Simulation summary

monoclinic BaMnSb$_2$O$_8$ (C2/m, no. 12), constrained to the BaMnAs$_2$O$_8$ lattice | HSE06 | magnetic moment per atom 0.2 μB/atom
trigonal CuCoRhF$_6$ (P312, no. 149), FM configuration | PBEsol | magnetic moment per atom 0.3 μB/atom